3R-niobium diselenide in R3m | rSCAN | mean density of states in a window of roughly ±0.2 eV centred on EF: 0.845 states/eV per atom | average Fermi velocity: 2.624 10⁵ m/s
NaLaPb2O6 in Amm2 | r2SCAN (remark: doubtful) | mean density of states in a window of roughly ±0.2 eV centred on EF: 0.025 states/eV per atom
Hf3C2 in P63/mmc | r2SCAN | mean density of states in a window of roughly ±0.2 eV centred on EF: 0.250 states/eV per atom
Cu₆GeSn in Pmm2, +3% uniaxial strain along [001], other dimensions held | PBE | mean density of states in a window of roughly ±0.2 eV centred on EF: 0.294 states/eV per atom | σ (uniaxial, tension positive): 3.792 GPa
C₅Ta₃W₂ in C2/m, -4.5% biaxial strain in the (001) plane, other dimensions held | PBE | mean density of states in a window of roughly ±0.2 eV centred on EF: 0.332 states/eV per atom
CsCl-type RuV, -2% biaxial strain in the (001) plane | LDA | mean density of states in a window of roughly ±0.2 eV centred on EF: 1.552 states/eV per atom | average Fermi velocity: 3.169 10⁵ m/s | E(ε) − E(0): 9.135 meV atom⁻¹
C₃Ta₂V in I4/mmm | PBE | mean density of states in a window of roughly ±0.2 eV centred on EF: 0.408 states/eV per atom
hcp iridium in P6₃/mmc | optB88-vdW | mean density of states in a window of roughly ±0.2 eV centred on EF: 1.252 states/eV per atom | E − E_fcc: 71.69 meV atom⁻¹
H₂MgNi in P4/mmm, +3% biaxial strain in the (001) plane | PBE | mean density of states in a window of roughly ±0.2 eV centred on EF: 0.180 states/eV per atom | average Fermi velocity: 7.656 10⁵ m/s | mean in-plane normal stress in the tension-positive convention: 6.438 GPa
Mg2PdAl in F-43m, on the lattice of Li2PdAl | PBEsol | mean density of states in a window of roughly ±0.2 eV centred on EF: 0.231 states/eV per atom | average Fermi velocity: 10.32 10⁵ m/s | direction-averaged Drude plasma frequency: 6.996 eV | ⟨ρλ⟩ (orientational average): 10.68 10⁻¹⁶ Ω m²
rock-salt yttrium arsenide in Fm3̄m | PBEsol | mean density of states in a window of roughly ±0.2 eV centred on EF: 0.115 states/eV per atom
AlCTi₂ MAX phase | MS2 | mean density of states in a window of roughly ±0.2 eV centred on EF: 0.355 states/eV per atom
hcp hafnium, +1% uniaxial strain along [11-20] | r2SCAN | mean density of states in a window of roughly ±0.2 eV centred on EF: 0.659 states/eV per atom | average Fermi velocity: 4.667 10⁵ m/s | E(ε) − E(0): 0.971 meV atom⁻¹ | σ (uniaxial, tension positive): 1.443 GPa
YTi2Pb2Sb in P4mm, at 2 GPa | LDA | mean density of states in a window of roughly ±0.2 eV centred on EF: 0.918 states/eV per atom
Ge₂Ni₂Sr in I4/mmm, on the lattice of LaNi2Ge2 | WC | mean density of states in a window of roughly ±0.2 eV centred on EF: 0.633 states/eV per atom
Al₄Se₃Te₃ in P2/m | PBE+D3(BJ) | mean density of states in a window of roughly ±0.2 eV centred on EF: 0.174 states/eV per atom
C₄HfTa₃ in C2/m | LDA | mean density of states in a window of roughly ±0.2 eV centred on EF: 0.295 states/eV per atom
NiAl (nickel monoaluminide) in C2/m | LDA | mean density of states in a window of roughly ±0.2 eV centred on EF: 0.512 states/eV per atom
CuTa₃ in Pm3̄m | r2SCAN | mean density of states in a window of roughly ±0.2 eV centred on EF: 1.072 states/eV per atom | average Fermi velocity: 3.708 10⁵ m/s
Hf3Nb2C5 in R-3m, +2.4% biaxial strain in the (0001) plane, other dimensions held | LDA | mean density of states in a window of roughly ±0.2 eV centred on EF: 0.264 states/eV per atom | E(ε) − E(0): 27.57 meV atom⁻¹ | mean in-plane normal stress in the tension-positive convention: 15.32 GPa
NiVAs2 in Pmn21, +1.6% uniaxial strain along [100] | r2SCAN | mean density of states in a window of roughly ±0.2 eV centred on EF: 0.358 states/eV per atom | spin polarization around the Fermi energy: -51.09 % | highest spin moment of any atom: 1.195 Bohr magnetons
AlCCrTi in P6₃mc | PBE | mean density of states in a window of roughly ±0.2 eV centred on EF: 0.582 states/eV per atom
CuInAsCl in I212121, +1% biaxial strain in the (100) plane | LDA (remark: doubtful) | mean density of states in a window of roughly ±0.2 eV centred on EF: 0.025 states/eV per atom
NbTi3Si4 in Pm | LAK | mean density of states in a window of roughly ±0.2 eV centred on EF: 0.440 states/eV per atom
Si₂TaZr in Cmmm | LDA (remark: doubtful) | mean density of states in a window of roughly ±0.2 eV centred on EF: 0.478 states/eV per atom
RuIr5 in C2/m, -1.2% uniaxial strain along [001] | optB88-vdW | mean density of states in a window of roughly ±0.2 eV centred on EF: 0.862 states/eV per atom
CHfNZr in P4/mmm | AM05 | mean density of states in a window of roughly ±0.2 eV centred on EF: 0.230 states/eV per atom | average Fermi velocity: 8.620 10⁵ m/s
TaGe₂ (tantalum digermanide) in I4/mmm, at 3 GPa | PBE | mean density of states in a window of roughly ±0.2 eV centred on EF: 0.278 states/eV per atom | average Fermi velocity: 7.861 10⁵ m/s
WN (tungsten mononitride) in P6₃/mmc | PBEsol | mean density of states in a window of roughly ±0.2 eV centred on EF: 0.391 states/eV per atom | average Fermi velocity: 8.143 10⁵ m/s
AgMo₂Pt in Pmm2, -1.2% uniaxial strain along [010] | revPBE | mean density of states in a window of roughly ±0.2 eV centred on EF: 0.556 states/eV per atom
Ce₃In in Pm3̄m | r2SCAN | mean density of states in a window of roughly ±0.2 eV centred on EF: 1.709 states/eV per atom | average Fermi velocity: 1.587 10⁵ m/s | spin polarization around the Fermi energy: 51.13 % | highest spin moment of any atom: 1.066 Bohr magnetons
S₃SeW₂ in P3m1 | GFN1-xTB (tight binding) | mean density of states in a window of roughly ±0.2 eV centred on EF: 0.301 states/eV per atom